Calculated properties

the gas-phase dissociative ionization e⁻ + Zr(NH2)3 → Zr(NH2)2⁺ + NH2 + 2 e⁻ was studied in B2GP-PLYP-D3(BJ)//ωB97X-D3(BJ) (remark: not checked against measurements), where its thermodynamic threshold energy at 0 K equals 10.47 eV. Within r²SCAN, a Ga atom (bonded to 5 O; 3.74 Å from the defect) at an O vacancy (charge +2; the missing O was bonded to 3 Ga; nearest metals Ga at 1.9 Å, Ga at 1.9 Å, Ga at 2.4 Å, Zn at 2.7 Å and Zn at 3.1 Å) in amorphous 1:3:2 indium-gallium-zinc oxide (remark: not checked against measurements; a learned potential made the glass; without the cell's charged background, about 0.2 eV higher per unit of positive charge; with the core hole its sign may differ) is found to have a Ga 1s binding energy shift in the initial-state approximation, relative to the Ga mean in the pristine film of 0.60 eV and an initial-state gallium 1s core-electron binding energy minus that of the same atom without the defect of 0.21 eV. the reaction W(Cp)* → W(cyclo[CCHCHCHCH])* + H* on W(110) was studied in harmonic transition-state theory on optB88-vdW//rev-vdW-DF2 (remark: the same calculation in rev-vdW-DF2 missed its lab check on barriers), where its 200 °C forward rate constant, log10(k/s⁻¹) equals 6.0, its 300 °C forward rate constant, log10(k/s⁻¹) equals 7.1, its 400 °C forward rate constant, log10(k/s⁻¹) equals 7.9 and its base-10 logarithm of the per-site reverse rate constant in s⁻¹ at 300 °C and unit coverages equals 4.7. Within CCSD(T)//ωB97X-D3(BJ), the abstraction reaction SiH3N(CH3)2 + OH → SiH3N(CH2)(CH3) + H2O in the gas phase is found to have a H(products) − H(reactants) at 298 K of -111.1 kJ/mol. Within r2SCAN+rVV10, the band of the scissor of CH2 bonded to C and N (mixed with the antisymmetric deformation of CH3 bonded to C; 3 modes per cell) at the reacting site after the step Ge-H* + Hf(NEtMe)4 → Ge-Hf(NEtMe)3* + HNEtMe on (2×1)-reconstructed Ge(100) surface with each dimer atom capped by a single H (1.3 nm² supercell) (remark: the product may have lower forms) is found to have an intensity-weighted mean harmonic frequency of 1487 cm^-1 and a harmonic frequency of the deuterated isotopologue (D replacing H) of 1081 cm^-1. A substitutional As impurity at the O site (As_O) in monoclinic hafnium oxide in P21/c (O site surrounded by 4 Hf atoms averaging 2.20 Å away, m_tot(q = +4) = 1 μB, m_tot(q = +3) = 0 μB) was studied in HSE (remark: it has rearranged away from the named sites; one charge is never the lowest (negative U); an unsure charge correction; the host also self-traps holes; such energies were too low in their lab check), where its vertical optical emission energy, defect to valence band, charge +3 before capture equals 0.59 eV and its E_opt (vertical), hole photoionization to the valence band from charge +4 equals 2.41 eV. Within HSE, wurtzite AlN with Ca on 16.7% of the cation sites and Ge on 16.7% of the cation sites (stress-free, one quasi-random Al32Ca8Ge8N48 cell) (remark: not checked against measurements) is found to have a cell parameter a of 3.215 angstrom and a cell parameter c of 5.136 angstrom. Within HSE, a substitutional Cr impurity at the Al site (Cr_Al) in alpha-alumina (charge 0, spin 3/2, about C3 symmetry, nucleus: Cr with 6 O at 1.94 to 1.99 Å, part of the defect and with the most spin) (remark: transition-metal guests' couplings missed their lab check; the orbital term is left out, and may be large) is found to have a ⁵³Cr A-tensor principal component of smallest magnitude of 29.3 MHz, a middle ⁵³Cr hyperfine tensor eigenvalue (ordered by absolute value) of 30.2 MHz, a strongest principal component of the chromium-53 hyperfine interaction of 30.2 MHz and a core spin-polarisation contribution to the ⁵³Cr Fermi contact term of 54.4 MHz. [Pb(CH2N5)(H2O)4]⁺ in aqueous solution (roughly square pyramidal, singlet, ligand bound by 1 ring N; ligand, in any protonation state: 5-aminotetrazolate) was studied in ωB97M-V/SMD//B3LYP-D4 with no outer waters, where its ε_HOMO equals -8.829 eV, its E(LUMO) (may correspond to a diffuse state) equals 0.601 eV, its continuum solvation free energy ΔG_solv equals -366.7 kJ/mol and its dipole moment μ about the centre of mass equals 10.59 D. Within optB88-vdW//rev-vdW-DF2, the reaction CH3N(C)CH2* + O* → CH3N(C)CH* + OH* on Ru(0001) (remark: the same calculation in rev-vdW-DF2 missed its lab check) is found to have a barrier height from the separately adsorbed reactants of 1.65 eV. Within PBEsol on HSE06 geometries, the complex formed by a substitutional Mg impurity at the Ga site and an O vacancy defect (Mg_Ga–Vac_O) in monoclinic gallium oxide (charge 0, spin 1/2, on the O site with 3 Ga at a mean 1.91 Å and the Ga site with 6 O at a mean 2.00 Å, about C1 symmetry, nucleus: O with 3 Ga at 1.85 to 1.91 Å, 3.47 Å from the atom with the most spin) (remark: this charge is never the stable one) is found to have an isotropic hyperfine interaction with the oxygen-17 nucleus of -19.8 MHz, an electron–nuclear dipolar coupling constant T for ¹⁷O (A∥ = A_iso + 2T) of -1.68 MHz, a ¹⁷O NQCC of 6.84 MHz and a Voronoi spin population of the atom of 0.018 electrons. The reaction Ru(C6H6)(chd) → Ru(chd)* + C6H6* (Ru(C6H6)(chd) = (benzene)(1,3-cyclohexadiene)ruthenium) at a full inhibitor layer of aniline (bound by aniline → C6H6N* + ½ H2; 4.5 per nm²), less one molecule per cell, on clean TiN (100) facet (at a gas pressure of 10 Pa, in a 1.78 nm² simulation cell) was studied in transition-state theory on rev-vdW-DF2//r2SCAN+rVV10 (remark: not checked against measurements; a by-product's leaving isn't counted; from a constrained structure, not a true saddle; its electronic state is in doubt; with estimated vibrations), where its log10(r_net / s⁻¹) per site at 150 °C, competing reactions neglected equals -33.6, its log10(r_net / s⁻¹) per site at 250 °C, competing reactions neglected equals -27.4 and its log10(r_net / s⁻¹) per site at 350 °C, competing reactions neglected equals -23.1. A substitutional Sn impurity at the P site (Sn_P) in indium phosphide (InP) (q = -1) was studied in PBEsol (partly with r2SCAN force constants) + T-matrix (remark: not checked against measurements; the defect's scattering is probably a little low; a weak resonance can come from the cell's size), where its ν_res for phonon scattering equals 1.3 THz. Within HSE06 on r2SCAN+rVV10 geometries, a free-standing (100) film of 4 cation layers cut from tetragonal (P42/nmc) Hf0.5Zr0.5O2 (indexed on a 3.6 × 3.6 × 5.2 Å cell, Hf and Zr in alternate planes, bare) (remark: not checked against measurements; the film left that phase as it relaxed, and what it became depends on the search) is found to have a surface excess energy per unit area relative to the parent crystal, averaged over both sides of 1.092 J m-2, an excess energy over the monoclinic bulk crystal (space group P21/c) of 756.6 meV per cation and a magnitude of the vacuum potential step across the slab of 0.00 eV. gaseous Mn(OH)2 (name: dihydroxomanganese) was studied in binary-encounter-Bethe (BEB) theory on Hartree-Fock orbitals with an ωB97M-V threshold (remark: not checked against measurements; Hartree-Fock's electronic state may differ from DFT's), where its 10 eV total electron ionisation (EI) cross-section equals 0.00182 Å², its 12 eV total electron ionisation (EI) cross-section equals 0.0835 Å², its 15 eV total electron ionisation (EI) cross-section equals 0.702 Å², its 20 eV total electron ionisation (EI) cross-section equals 1.98 Å², its 30 eV total electron ionisation (EI) cross-section equals 4.01 Å² and its 50 eV total electron ionisation (EI) cross-section equals 5.95 Å². Within transition-state theory on optB88-vdW//r2SCAN+rVV10, the reaction HfCp(NMe2)3 → C11H22HfN3* + H* (by C-H scission; HfCp(NMe2)3 = (cyclopentadienyl)tris(dimethylamido)hafnium) at a full inhibitor layer of CF3COOH (bound by CF3COOH → C2O2F3* + ½ H2; 6.1 per nm²), less one molecule per cell, on bare Cu(111) surface (at a gas pressure of 10 Pa, in a 1.48 nm² simulation cell) (remark: not checked against measurements; an unconfirmed saddle; the adsorbed precursor is ionized, so this holds only at about one per cell; the inhibitors move aside, over an unknown barrier; with estimated vibrations) is found to have an Arrhenius activation energy of the reaction from the adsorbed state at 250 °C of 0.79 eV and a common logarithm of the forward reaction rate coefficient (per second, from the adsorbed state) at 250 °C of 5.1. An In atom (bonded to 5 O at 2.04 to 2.34 Å) in a-InGaZnO4 obtained at a quenching rate of 270 K ps⁻¹ (quenched, defect-free, sample ID 5) was studied in LAK on r2SCAN geometries (remark: such values missed their lab check, which had only other elements; a learned potential made the glass; the sign means little, as η is near 1), where its ¹¹⁵In nuclear quadrupole coupling constant (C_Q) equals -289 MHz. the gas-phase reaction MoF4Cl → MoF3Cl + F was studied in a collision-limit estimate on ωB97M-V//PBE0-D3(BJ) (remark: not checked against measurements), where its upper-limit estimate of log10(k∞ / s⁻¹) at T = 200 °C equals -23.3, its upper-limit estimate of log10(k∞ / s⁻¹) at T = 300 °C equals -16.2 and its upper-limit estimate of log10(k∞ / s⁻¹) at T = 400 °C equals -11.2. a single Rh adatom on bare wurtzite ZnO(10-10) was studied in HSE06+D3(BJ)//r2SCAN+rVV10 (remark: the same calculation in r2SCAN+rVV10 missed its lab check on metal adatoms), where its atomic adsorption energy with respect to the isolated atom (negative means binding) equals -1.989 eV. a C vacancy near the interface of SiO2 on 4H-SiC(1-100) (5.6 Å into the 4H-SiC from interface 1, at a site bonded to 4 Si) was studied in TASK (remark: one site in one model; not converged with the cell's size; an unsure charge correction; the same calculation in HSE06 missed its lab check), where its effective correlation energy U for defect charge q = -1 equals -1.07 eV, its effective correlation energy U for defect charge q = -2 equals 0.74 eV and its effective correlation energy U for defect charge q = -3 equals 0.21 eV. Within PBE0-D3(BJ)//ωB97X-D3(BJ), gaseous PtBr4 (name: platinum tetrabromide) (remark: the singlet is spin-contaminated, so the true gap is probably about twice this; a ground state's spin is unsure) is found to have a ΔE_elec(singlet − triplet) of 0.12 eV. an isolated pair of neutral Cr and Br atoms (lowest electronic state found, head-on collision, by centre-of-mass energy) was studied in scalar-relativistic PBE0 (remark: not checked against measurements), where its apsis of the collision at 1 eV equals 1.760 angstrom, its apsis of the collision at 3 eV equals 1.685 angstrom, its apsis of the collision at 10 eV equals 1.523 angstrom, its apsis of the collision at 30 eV equals 1.304 angstrom, its apsis of the collision at 100 eV equals 1.032 angstrom and its apsis of the collision at 300 eV equals 0.796 angstrom. Within optB86b-vdW, a bilayer of PtSSe (S-Pt-Se from the bottom) on H-MoTe2 in AbA CbA stacking (registry given bottom first, anions in caps, strained to a shared lattice constant a) (remark: not checked against measurements) is found to have an E_VBM − E_vac (top side) of -4.821 eV and a CBM energy referenced to the top-surface vacuum level of -4.275 eV. gaseous BHCl2 was studied in PBE0-D3(BJ), where its R(B-Cl) equals 1.73 angstrom and its R(B-H) equals 1.19 angstrom. Within r2SCAN+rVV10, a 2-atom Pd cluster on bare NiSi(010), in the setting Pnma, whose b is the shortest axis (energetically lowest form found, including reactive binding to the surface) (remark: this method missed its lab check; may include a change of the surface itself; it reacts with the surface, and a lower structure may well be missing; this method wrongly makes the bulk metal magnetic; the thin slab distorts; the surface is metastable, as it has a lower form) is found to have an energy per atom relative to the bulk metal of -0.92 eV. Within r2SCAN-D4//ωB97X-D3(BJ), the gas-phase dissociative ionization e⁻ + IrCp(CO)(NH3) → Ir(CO)(NH3)⁺ + Cp + 2 e⁻ (remark: not checked against measurements) is found to have a thermodynamic threshold energy at 0 K of 10.45 eV. CH3C(CH2)CH2 adsorbed on Al-terminated RuAl(100) precovered with 1.9 tmm per nm² (1.07 nm² cell, tmm: trimethylenemethane) was studied in optB88-vdW//rev-vdW-DF2 (remark: the same calculation in rev-vdW-DF2 missed its lab check on clean surfaces), where its formation energy referenced to gas-phase CH4 and H2 equals 2.29 eV and its shift in adsorption energy vs. the clean surface (positive if weaker) equals -0.04 eV. Within CCSD(T)//ωB97X-D3(BJ), the gas-phase dissociative electron attachment e⁻ + SiMe3F → SiMe3 + F⁻ (remark: not checked against measurements) is found to have a thermodynamic threshold energy at 0 K of 3.55 eV. gaseous PdBr⁻ (singlet, anion of: palladium monobromide) was studied in ωB97X-D3(BJ), where its R_Pd–Br equals 2.440 angstrom. Within ωB97M-V//PBE0-D3(BJ), the gas-phase reaction Al(NMe2)3 → AlH(NMe2)2 + MeN=CH2 (remark: not checked against measurements) is found to have a molar enthalpy of reaction, Δ_rH_m, at 298 K of 168.2 kJ/mol, a free energy change ΔG for the reaction at 298 K, 1 bar of 113 kJ/mol, a free energy change ΔG for the reaction at 500 K, 1 bar of 75 kJ/mol and a free energy change ΔG for the reaction at 700 K, 1 bar of 36 kJ/mol. Within r2SCAN+rVV10, Al0.75Sc0.25N in the wurtzite structure with 4.17% of its cations and 4.17% of its nitrogen atoms removed to form compensating vacancies (cell relaxed to zero stress, single Al34Sc12N46 SQS, all units switched together via the layered hexagonal phase) is found to have a spontaneous polarization Ps (half the switched charge along c) of 94.7 μC cm⁻², an average displacement of the anions with respect to the cations of 0.918 angstrom and an average effective charge carried by an anion during switching of -3.03 e. A surface O atom (bonded to Si, and to Zr of the adsorbate; 0.4 Å below the adsorbate-free surface's top heavy atom) beside the adsorbed product of the step Zr-O-H* + HfCl4 → Zr-O-HfCl3* + HCl (earlier: ZrCl4 binds at O-H and loses Cl as HCl, then H2O replaces the grafted group's Cl with OH, releasing HCl (three times)) on α-cristobalite SiO2(101) with 4.9 single silanols per nm² (coverage 0.61 per nm²) was studied in HSE06 ΔSCF on r2SCAN+rVV10 geometries (remark: its lab check passed, but had no case like this; the product may have lower forms), where its O 1s XPS peak position on a binding-energy scale zeroed at the adsorbate-free surface's vacuum level and calibrated with one measured line equals 537.28 eV and its O 1s relative binding energy (substrate line set to zero) equals -0.68 eV.